Calculated properties

When N substituting for O at the (110) twin boundary in monoclinic HfO2 (charge -1, one solute atom per 1.15 nm²) is calculated with DD-PBE0 (remark: not checked against measurements; no finite-size charge correction), the segregation energy from a substitutional site in bulk HfO2 (negative if bound) (most stable site) is -0.04 eV.